Calculated properties

Compound, Symmetry, Functional, Result
tetragonal Zr2HfCN2, I4/mmm, PET-OMat-S (machine-learned potential), heat of formation -1.58 eV per atom
rhombohedral In3Ga2P5, R3m, PBEsol, atomic volume 23.2 A^3/atom